Within Boltzmann equation in r2SCAN, orthorhombic O2Zr [Pbcn, No. 60] (temperature: 600) is found to have an average κL (r2SCAN, 600 K) of 4.1 W m⁻¹ K⁻¹, a smallest eigenvalue of the κL tensor at 600 K (r2SCAN-BTE) of 3.13 W m⁻¹ K⁻¹, a κL anisotropy (max/min) at 600 K from the r²SCAN phonon BTE of 1.53, a mean relative phonon linewidth at 600 K (BTE, r2SCAN) of 4.3 % and a relative coherence contribution to the lattice thermal conductivity at 600 K (BTE, r2SCAN) of 17 %.
ilmenite-type MgO3Ti was studied in Boltzmann equation in r2SCAN, where its average κL (r2SCAN, 600 K) equals 5.9 W m⁻¹ K⁻¹.
Within Boltzmann equation in r2SCAN, cubic AlO6Sr2V [Fm-3m, No. 225] (temperature: 600) is found to have an average κL (r2SCAN, 600 K) of 4.7 W m⁻¹ K⁻¹, a smallest eigenvalue of the κL tensor at 600 K (r2SCAN-BTE) of 4.67 W m⁻¹ K⁻¹, a κL anisotropy (max/min) at 600 K from the r²SCAN phonon BTE of 1.00, a mean relative phonon linewidth at 600 K (BTE, r2SCAN) of 6.0 % and a relative coherence contribution to the lattice thermal conductivity at 600 K (BTE, r2SCAN) of 22 %.
YVO4 [I41/amd] (temperature: 600) was studied in Boltzmann equation in r2SCAN, where its average κL (r2SCAN, 600 K) equals 4.6 W m⁻¹ K⁻¹, its smallest eigenvalue of the κL tensor at 600 K (r2SCAN-BTE) equals 4.04 W m⁻¹ K⁻¹, its κL anisotropy (max/min) at 600 K from the r²SCAN phonon BTE equals 1.41, its mean relative phonon linewidth at 600 K (BTE, r2SCAN) equals 4.0 % and its relative coherence contribution to the lattice thermal conductivity at 600 K (BTE, r2SCAN) equals 13 %.
Within Boltzmann equation in r2SCAN, monoclinic AlO4V [C2/m, No. 12] (temperature: 600) is found to have an average κL (r2SCAN, 600 K) of 7 W m⁻¹ K⁻¹, a smallest eigenvalue of the κL tensor at 600 K (r2SCAN-BTE) of 5.23 W m⁻¹ K⁻¹, a κL anisotropy (max/min) at 600 K from the r²SCAN phonon BTE of 1.78, a mean relative phonon linewidth at 600 K (BTE, r2SCAN) of 3.7 % and a relative coherence contribution to the lattice thermal conductivity at 600 K (BTE, r2SCAN) of 14 %.
xenotime O4PY [I41/amd, No. 141] (temperature: 600) was studied in Boltzmann equation in r2SCAN, where its average κL (r2SCAN, 600 K) equals 8.3 W m⁻¹ K⁻¹.